DFT results

According to r2SCAN with HSE06 band edges, an O monovacancy (V_O) in monoclinic TaLi₅O₅ in No. 12 (Wyckoff 4i, x = 0.16, y = 0, z = 0.82, growth conditions giving the defect its lowest formation energy) has a midgap formation energy of -1.06 eV.

At the r2SCAN with HSE06 band edges level, interstitial H in BaHfN2 in P4/nmm (in the growth that favours it most) shows a midgap formation energy of 0.31 eV.

According to r2SCAN with HSE06 band edges, a Li atom occupying a Zn lattice site (Li_Zn) in stannite-type SnZnAg₂S₄ (at the chemical potential limit most favorable to the defect) has a midgap formation energy of 0.23 eV.

According to r2SCAN+rVV10 with HSE06 band edges, an Al atom occupying a Zn lattice site (Al_Zn) in cubic Zn₄TeSe₃ in No. 215 (at the chemical potential limit most favorable to the defect) has a midgap formation energy of -0.11 eV.